DFT results

Na₄P₂Se₆ (P1)
functional: r2SCAN+rVV10
density: 3.43 g cm⁻³
cohesion energy: 3.16 eV atom⁻¹

Ni₅Ca₂O₁₂ (P-1)
functional: r2SCAN+U
density: 4.40 g cm⁻³
energy relative to competing phases: 61 meV atom⁻¹

SnRu₆Ta₅ (P2/m)
functional: r²SCAN
density: 14.29 g cm⁻³
energy relative to competing phases: 42 meV atom⁻¹
cohesion energy: 7.07 eV atom⁻¹
total density of states (TDOS) at EF: 0.54 per eV per atom

Cr4C3N (P-6m2)
functional: r²SCAN
density: 6.62 g cm⁻³
energy relative to competing phases: 105 meV atom⁻¹
cohesion energy: 5.31 eV atom⁻¹
total density of states (TDOS) at EF: 0.28 per eV per atom

NdLa₃Si₄O₅N₆ (P2₁3)
functional: GGA-PBEsol
density: 5.21 g cm⁻³
energy relative to competing phases: 39 meV atom⁻¹

Ga₃InS₅ (P1)
functional: r2SCAN+rVV10
density: 3.83 g cm⁻³
energy relative to competing phases: 25 meV atom⁻¹
cohesion energy: 3.78 eV atom⁻¹

BeNi₂B₃ (Cmcm)
functional: r²SCAN
density: 5.69 g cm⁻³
energy relative to competing phases: 173 meV atom⁻¹
cohesion energy: 5.36 eV atom⁻¹
total density of states (TDOS) at EF: 0.27 per eV per atom

Sn₆Ni₆V₅ (Cm)
functional: r²SCAN
density: 7.49 g cm⁻³
energy relative to competing phases: 76 meV atom⁻¹
cohesion energy: 4.30 eV atom⁻¹
total density of states (TDOS) at EF: 0.20 per eV per atom

scheelite-type MoCaO₄ (I4₁/a)
functional: r²SCAN
density: 4.27 g cm⁻³
energy relative to competing phases: -186 meV atom⁻¹
cohesion energy: 5.93 eV atom⁻¹
measured: density = 4.28 g/cm³ (scheelite)

W₈HgSr₁₅O₄₀ (P1)
functional: r²SCAN
density: 6.78 g cm⁻³
energy relative to competing phases: 28 meV atom⁻¹
cohesion energy: 6.06 eV atom⁻¹

Pt₂Ni₃ (R-3m)
functional: r²SCAN
density: 14.52 g cm⁻³
energy relative to competing phases: 117 meV atom⁻¹
cohesion energy: 5.06 eV atom⁻¹
total density of states (TDOS) at EF: 0.61 per eV per atom

Pt₁₂Ce (I4/mmm)
functional: GGA-PBEsol
density: 19.24 g cm⁻³
total density of states (TDOS) at EF: 1.16 per eV per atom

OsRe₁₆MoAs₄₂ (Cm)
functional: rev-vdW-DF2
density: 10.34 g cm⁻³
energy relative to competing phases: 8 meV atom⁻¹
total density of states (TDOS) at EF: 0.44 per eV per atom

Na₂Sb₂HTe₂O₁₂F (Imm2)
functional: r²SCAN
density: 4.79 g cm⁻³
cohesion energy: 3.92 eV atom⁻¹

Ti₁₀O₉ (C2/m)
functional: r²SCAN
density: 5.17 g cm⁻³
energy relative to competing phases: 96 meV atom⁻¹
cohesion energy: 6.39 eV atom⁻¹
total density of states (TDOS) at EF: 0.33 per eV per atom

Y4N2Te3 (C2/m)
functional: r²SCAN
density: 5.57 g cm⁻³
energy relative to competing phases: 46 meV atom⁻¹
cohesion energy: 5.43 eV atom⁻¹

IrGd₂Te (Pnma)
functional: r2SCAN+rVV10
density: 10.16 g cm⁻³
cohesion energy: 5.87 eV atom⁻¹
total density of states (TDOS) at EF: 0.20 per eV per atom

MoBeO₄ (I-4)
functional: r²SCAN
density: 2.45 g cm⁻³
energy relative to competing phases: 13 meV atom⁻¹
cohesion energy: 5.82 eV atom⁻¹

Cu2Sb-type MnAlGe (P4/nmm)
functional: r²SCAN
density: 5.76 g cm⁻³
energy relative to competing phases: 20 meV atom⁻¹
cohesion energy: 3.76 eV atom⁻¹
total density of states (TDOS) at EF: 0.31 per eV per atom
measured: density = 5.65 g/cm³ (tetragonal)

Ti₉Si₅Te₂ (P2₁/c)
functional: GGA-PBEsol
density: 5.34 g cm⁻³
energy relative to competing phases: 8 meV atom⁻¹
total density of states (TDOS) at EF: 0.61 per eV per atom

Pd₃Te₂ (Ibam), without spin polarization
functional: r²SCAN
density: 9.53 g cm⁻³
cohesion energy: 3.71 eV atom⁻¹
total density of states (TDOS) at EF: 0.59 per eV per atom
measured: Pd3Te2 (Rh3Te2 type, Cmcm): density = 9.87 g/cm³ (X-ray density, X-ray diffraction)

MgB2S4 (P42/m)
functional: r2SCAN+rVV10
density: 1.80 g cm⁻³
energy relative to competing phases: 141 meV atom⁻¹
cohesion energy: 4.49 eV atom⁻¹

VNbO₅ (Pmn2₁)
functional: r2SCAN+rVV10
density: 4.09 g cm⁻³
energy relative to competing phases: 62 meV atom⁻¹
cohesion energy: 6.38 eV atom⁻¹

Pt₄NaSi₄ (I422), without spin polarization
functional: r²SCAN
density: 9.40 g cm⁻³
cohesion energy: 5.27 eV atom⁻¹
total density of states (TDOS) at EF: 0.334 per eV per atom